{"compound": "La5RhTe4", "space_group": "C2/m", "method": "r2SCAN+rVV10", "remark": "the magnetic order is undecided", "net magnetization [μB per atom]": 0.03}
{"compound": "MgSeO3", "space_group": "Pnma", "method": "r2SCAN", "density [g cm⁻³]": 4.42, "energy above the convex hull of competing phases [meV per atom]": 37, "cohesive energy [eV/atom]": 4.31}
{"compound": "BeB₂O₄", "space_group": "Cc", "method": "r2SCAN", "shear modulus μ [GPa]": 179, "E [GPa]": 434}
{"compound": "gallium chromium selenide (GaCrSe₃)", "space_group": "R3m", "method": "r2SCAN+rVV10", "bulk modulus B_0 [GPa]": 44}
{"compound": "ordered RbKHg₀.₇₅Cd₀.₂₅Te", "space_group": "P4mm", "system": "(110) surface", "method": "r2SCAN+rVV10", "specific surface energy [J m⁻²]": 0.31}
{"compound": "A15 Mo₃Ga", "system": "(100) surface, slab: large", "method": "r2SCAN", "E_ads(H) from r2SCAN [eV]": -1.00}
{"compound": "Hf₂SiN₄", "space_group": "Fd3̄m", "method": "r2SCAN", "density [g cm⁻³]": 9.08, "energy above the convex hull of competing phases [meV per atom]": 258, "cohesive energy [eV/atom]": 6.67, "total DOS at the Fermi energy [per eV per atom]": 0.11}
{"compound": "AgBeAlTe3", "space_group": "P21", "method": "r2SCAN", "optical dielectric constant calculated with r2SCAN": 7.47}
{"compound": "calcium yttrium germanide (CaYGe₂)", "space_group": "Cmcm", "system": "dilute Ga solute", "method": "r2SCAN", "dissolution energy of gallium [eV]": -0.75, "enthalpy of solution of Ga at saturation [eV]": -0.19, "misfit volume of Ga [Å³]": 4.2, "ΔH_sol(saturation) − ΔH_sol(elemental reference) [eV]": 0.57}
{"compound": "orthorhombic Y2Mo3O12", "space_group": "Pbcn", "system": "(100) surface", "method": "the study of adsorption in HSE06 (starting from r2SCAN's structures)", "adsorption energy E_ads of OH calculated with the HSE06 hybrid functional [eV]": 2.23}
{"compound": "La₃Ga₄ClF", "space_group": "R3m", "method": "r2SCAN+rVV10", "net magnetization [μB per atom]": 0.00}
{"compound": "Ca2Al2Ge2Te", "space_group": "P3m1", "method": "r2SCAN", "bulk modulus B_0 [GPa]": 55}
{"compound": "CuAsSe₂", "space_group": "Cmc2₁", "method": "r2SCAN+rVV10", "density [g cm⁻³]": 5.32, "energy above the convex hull of competing phases [meV per atom]": 32, "cohesive energy [eV/atom]": 3.27, "total DOS at the Fermi energy [per eV per atom]": 0.13}
{"compound": "Zn2ZrTiN4", "space_group": "P1", "method": "HSEsol", "calculated minimum direct band gap [eV]": 2.86, "calculated E_g (with SOC) [eV]": 2.59, "density [g cm⁻³]": 6.04, "energy above the convex hull of competing phases [meV per atom]": 29}
{"compound": "cesium scandium telluride (CsScTe₂)", "space_group": "P3̄m1", "method": "r2SCAN+rVV10", "density [g cm⁻³]": 5.04, "cohesive energy [eV/atom]": 3.97}
{"compound": "potassium magnesium bismuth telluride (KMg₂BiTe)", "space_group": "Pnnm", "method": "HSE06+D3", "net magnetization [μB per atom]": 0.00}
{"compound": "KAlOS", "space_group": "Cmce", "method": "r2SCAN+rVV10", "formation energy from the elements [eV/atom]": -2.17}
{"compound": "Zn₆As₃Br₂Cl", "space_group": "Pbam", "method": "r2SCAN+rVV10", "shear modulus μ [GPa]": 19, "E [GPa]": 48}
{"compound": "pyrochlore cadmium pyroantimonate", "method": "r2SCAN", "density [g cm⁻³]": 7.06, "energy above the convex hull of competing phases [meV per atom]": -56, "cohesive energy [eV/atom]": 4.01}
{"compound": "CuMg₄Zn₁₂Be₂AlTe₂₀", "space_group": "I4̄", "method": "r2SCAN", "atomic volume [Å^3/atom]": 28.9}
{"compound": "MgPd2In", "space_group": "I4/mmm", "method": "r2SCAN", "formation energy from the elements [eV/atom]": -0.70}
{"compound": "CuGa2PN4", "space_group": "Pmn21", "method": "r2SCAN", "formation energy from the elements [eV/atom]": -0.49}
{"compound": "Hf3C2As2", "space_group": "P-3m1", "method": "r2SCAN", "calculated energy gap [eV]": 0.00}
{"compound": "dysprosium mercury sulfide (Dy₄HgS₂)", "space_group": "Cmcm", "method": "r2SCAN", "atomic volume [Å^3/atom]": 24.4}